First-principles data

compound; space group; system; functional; result
Cd1 Hg1 Se1 Te1; P2221, no. 17; -; PET-OMat-S (machine-learned potential); average volume per atom 33.4 Å^3/atom
tetragonal HfO2; -; (001) plane strained biaxially by -3%; rSCAN; "E_strain 41.90 meV per atom; direction-averaged in-plane stress σip (positive for tension) -20.94 GPa"